With RPBE//rev-vdW-DF2, we obtain for the reaction Si(CH3)(N(C(CH3)(NCH3))(CH3))* → SiN(C(CH3)(NCH3))(CH3)* + CH3* on Ru(0001) (remark: not checked against measurements) a reaction energy relative to isolated adsorbed species, without coadsorbate interactions of 0.60 eV. Calculations on the TiCl$_4$ adsorption complex on clean Mo(110) (coverage 0.89 per nm², reacted: split into TiCl2 (on Mo) and 2 × Cl (on Mo), 2 Ti-Cl bonds opened) with r²SCAN+rVV10 (remark: this method missed its lab check; other products may be lower) yield a reactive adsorption energy from the gas (negative if exothermic) of -4.16 eV. Calculations on the reaction Si2Cl6(g) → Si2Cl5* + Cl* (dissociative adsorption; the two halves go to the two atoms of one dimer) at whichever two nearby dimer atoms give the lowest path (bare Si and bare Si) on bare Si(001)-2×1 surface (cell cross-section 2.36 nm² parallel to the surface) with r²SCAN+rVV10 (remark: this method missed its lab check on barriers; a lower path may exist) yield an E$_a$ from the adsorbed state of 0.34 eV, an apparent activation energy (TS relative to the separated reactants) of -0.24 eV, an E$_a$,rev of 2.37 eV and an energetic span δE, max(E$_j$ − E$_i$) with state j after state i of 0.34 eV. Calculations on NaCl-type YP (relaxed using the r2SCAN functional) with r²SCAN + Boltzmann transport with a constant relaxation time (remark: this method missed its lab check on Hall coefficients for a constant mean free path) yield an ordinary R$_H$ at 295 K (low-field limit, negative if electron-like) of -26.3 ×10⁻¹⁰ m³/C. Calculations on polar orthorhombic (Pca21) ZrO$_2$ with Lu on 6.25% of the cation sites and Nb on 6.25% of the cation sites (σ = 0, Zr$_{28}$Lu$_2$Nb$_2$O$_{64}$ SQS (one configuration), monodomain, direction 1 = longest axis, direction 3 = +P defined from the fluorite structure) with DFT-PBEsol (remark: not checked against measurements) yield an elastic stiffness C$_{44}$ of 80 GPa, an elastic stiffness C$_{55}$ of 82 GPa and an elastic stiffness C$_{66}$ of 118 GPa. Calculations on a surface O atom (bonded to Ga and Zn; accepting an H bond from N; 0.2 Å below the adsorbate-free surface's top heavy atom) beside intact adsorbed SiMe3(NHSiMe3) on clean amorphous InGaZnO$_4$ (adsorbed at an areal density of 0.86/nm²) with r²SCAN+rVV10 (remark: one small patch, and a learned potential made the glass; a bond of the surface opens) yield a d_O-Ga of 1.81 Å, a d_O-Zn of 1.85 Å and a r(H···A) as hydrogen-bond acceptor from N–H of 1.85 Å. With LAK on r²SCAN geometries, we obtain for an O atom (bonded to 2 Ga and 1 Zn at 1.83 to 2.03 Å) in amorphous multicomponent oxide with In, Ga and Zn cations in a mole ratio of 2:1:1 (pristine structure from quench run 7) (remark: such values missed their lab check; a learned potential made the glass) a ¹⁷O quadrupolar coupling constant C_Q of -4.01 MHz. Calculations on the reaction O-H* + MoO2Cl2 → O-MoO2Cl* + HCl at a full inhibitor layer of 1,2,4-triazole (bound by triazole + OH* → C2H2N3* + H2O; 3.4 per nm²), less one molecule per cell, on a-SiO$_2$ slab with 4.1 surface OH per nm² (cell footprint 1.45 nm²) with ωB97M-V//r²SCAN+rVV10 (remark: not checked against measurements; one patch of a glass that a learned potential made; the slab has a lower form) yield an apparent barrier (transition state vs. separated reactants) of -0.13 eV, an activation barrier relative to the adsorbed state of 1.02 eV and an energy of the separated products relative to the separated reactants of -0.01 eV. Calculations on the BF$_3$ adsorption complex on clean Ir(111) (molecularly adsorbed at 0.98 per nm²) with r²SCAN+rVV10 yield a shortest non-bonded adsorbate F to surface Ir distance of 3.20 Å and a largest change in d(B–F) from the free to the adsorbed molecule of 0.004 Å. With DFT-PBEsol, we obtain for the polar o-phase of HfO$_2$ (Pca2₁) (biaxial strain -1% in the (111) film plane, domain-wall-free switching along the path that swaps polar and spacer layers) (remark: the same calculation in r2SCAN+rVV10 missed its lab check; another path to the same state is lower; real films switch at far lower fields) an intrinsic coercive field from the maximum slope of the switching path, forward of 15.7 MV/cm and a theoretical intrinsic coercivity from the steepest slope of the polarization-reversal path, backward of 15.7 MV/cm. Calculations on CH$_3$NCH* → CH$_3$N* + CH* on TiSi(210) (Si-term., b < c < a) with optB88-vdW//rev-vdW-DF2 (remark: not checked against measurements) yield a reaction energy relative to isolated adsorbed species, without coadsorbate interactions of -0.85 eV. With optB88-vdW//r²SCAN+rVV10, we obtain for the reaction Ru(EtCp)2 → C14H17Ru* + H* (by C-H scission; Ru(EtCp)2 = bis(ethylcyclopentadienyl)ruthenium) at a full inhibitor layer of 1,3-dimethylimidazol-2-ylidene (bound by IMe → C5H7N2* + ½ H2; 3.4 per nm²), less one molecule per cell, on bare (111) face of copper (cell footprint 1.48 nm²) (remark: not checked against measurements) a reaction energy before product desorption, relative to the separated reactants of 0.12 eV.